Simulation summary

In3GaH12 (space group R-3m) by r2SCAN → average electron effective mass 0.28 m_0
SnGe₅N₈ (space group Pm), under biaxial strain of +1.2% in the (001) plane by PBEsol → average electron effective mass 0.21 m_0